{"formula": "ScGa2AlO6", "sg": "R3", "case": "-2.25% biaxial strain in the (0001) plane, other dimensions held", "xc": "GGA-PBEsol", "CBM effective mass [m₀]": 0.40}
{"formula": "Sc2In2AlN5", "sg": "C2/m, #12", "xc": "GGA-PBEsol", "CBM effective mass [m₀]": 0.51}
{"formula": "scheelite-type KO4I", "xc": "GGA-PBE", "CBM effective mass [m₀]": 0.75}
{"formula": "yttrium niobate", "sg": "Pmn21, #31", "xc": "GGA-PBEsol", "remark": "doubtful", "CBM effective mass [m₀]": 3.85}
{"formula": "zinc-blende aluminum phosphide", "sg": "F-43m, #216", "case": "ε_biax = +1.6% in the (110) plane, all other strains zero", "xc": "GGA-PBE", "remark": "doubtful", "CBM effective mass [m₀]": 0.34}
{"formula": "GeC3O8", "sg": "C2, #5", "xc": "r2SCAN meta-GGA", "CBM effective mass [m₀]": 0.87}
{"formula": "Ge5SiN8", "sg": "F-43m, #216", "xc": "GGA-PBE", "CBM effective mass [m₀]": 0.39}
{"formula": "SrCaTi2O6", "sg": "I-42m", "case": "-1.6% biaxial strain in the (001) plane", "xc": "DFT-LDA", "remark": "doubtful", "CBM effective mass [m₀]": 0.83}
{"formula": "BaMoS4", "sg": "I41/a, #88", "case": "-1% strain applied along the [001] axis", "xc": "TPSS", "CBM effective mass [m₀]": 1.22}
{"formula": "PZT 50/50", "sg": "P4/mmm, #123", "case": "at 6 GPa", "xc": "r2SCAN+rVV10", "remark": "doubtful", "CBM effective mass [m₀]": 0.78}
{"formula": "SnCdSe2", "case": "atomically thin sheet, uniaxially strained by +1.5% along a shortest lattice vector", "xc": "r2SCAN+D3(BJ)", "CBM effective mass [m₀]": 0.32}
{"formula": "Al5P3As2", "sg": "Imm2, #44", "xc": "GGA-PBE", "remark": "doubtful", "CBM effective mass [m₀]": 0.32}
{"formula": "GaAlB2N4", "sg": "Amm2, #38", "case": "+2% strain applied along the [100] axis", "xc": "GGA-PBEsol", "remark": "doubtful", "CBM effective mass [m₀]": 0.67}
{"formula": "Cd3Zn3STe5", "sg": "Cm, #8", "case": "-0.5% (001) biaxial strain", "xc": "GGA-PBEsol", "CBM effective mass [m₀]": 0.08}
{"formula": "NaMgVO4", "sg": "Cmcm", "xc": "GGA-PBE", "remark": "doubtful", "CBM effective mass [m₀]": 5.44}
{"formula": "CsRbPb2Cl6", "sg": "P4/mmm, #123", "xc": "PBE+D3(BJ)", "CBM effective mass [m₀]": 0.26}
{"formula": "ScCu2InO4", "sg": "P-3m1, #164", "xc": "GGA-PBEsol", "CBM effective mass [m₀]": 0.47}
{"formula": "GeSi2O6", "sg": "C222, #21", "case": "-0.5% strain applied along the [001] axis", "xc": "DFT-LDA", "CBM effective mass [m₀]": 0.54}
{"formula": "Mo4S3Se4Te", "sg": "Cm", "case": "-1.6% uniaxial strain along [010]", "xc": "r2SCAN+D3(BJ)", "remark": "doubtful", "CBM effective mass [m₀]": 0.62}
{"formula": "ZnTiO2Cl2", "sg": "Pmm2, #25", "xc": "DFT-LDA", "remark": "doubtful", "CBM effective mass [m₀]": 1.03}
{"formula": "Na2TaNbO6", "sg": "R3, #146", "xc": "GGA-PBE", "CBM effective mass [m₀]": 0.73}
{"formula": "indium monotelluride", "sg": "P-6m2, #187", "case": "-0.75% (0001) biaxial strain", "lab value": "unstrained InTe (tetragonal, I4/mcm): electron mass 0.09 m_e", "xc": "PBE+D3(BJ)", "CBM effective mass [m₀]": 0.06}
{"formula": "lead zirconate", "sg": "Amm2, #38", "case": "-1% (001) biaxial strain", "xc": "GGA-PBE", "CBM effective mass [m₀]": 0.36}
{"formula": "potassium zirconate", "sg": "Pnma, #62", "case": "shear strain of +4.5% between the [001] and [010] directions", "xc": "GGA-PBEsol", "CBM effective mass [m₀]": 0.52}
{"formula": "ZnMgFeH6", "sg": "F-43m, #216", "xc": "GGA-PBEsol", "CBM effective mass [m₀]": 0.85}
{"formula": "Co2SbAsS2", "sg": "P21, #4", "case": "-0.8% (001) biaxial strain", "xc": "GGA-PBE", "remark": "doubtful", "CBM effective mass [m₀]": 3.43}
{"formula": "HgZn3S4", "sg": "P3m1, #156", "case": "+1.5% (0001) biaxial strain", "xc": "PW91", "CBM effective mass [m₀]": 0.12}
{"formula": "SnGeSi2O8", "sg": "Immm, #71", "case": "-2% strain applied along the [100] axis", "xc": "GGA-PBEsol", "CBM effective mass [m₀]": 0.32}
{"formula": "CdZnSn2O6", "sg": "R3, #146", "case": "-0.75% (10-10) biaxial strain", "xc": "DFT-LDA", "CBM effective mass [m₀]": 0.19}
{"formula": "rock-salt rubidium bromide", "sg": "Fm-3m, #225", "case": "+1% (001) biaxial strain", "xc": "r2SCAN meta-GGA", "CBM effective mass [m₀]": 0.37}
{"formula": "GaAl6Sb7", "sg": "I-4m2, #119", "case": "ε_biax = +1% in the (001) plane, all other strains zero", "xc": "GGA-PBE", "CBM effective mass [m₀]": 0.12}
{"formula": "In2GaAl3P6", "sg": "P-4m2", "case": "-2% biaxial strain in the (110) plane", "xc": "r2SCAN meta-GGA", "remark": "doubtful", "CBM effective mass [m₀]": 0.35}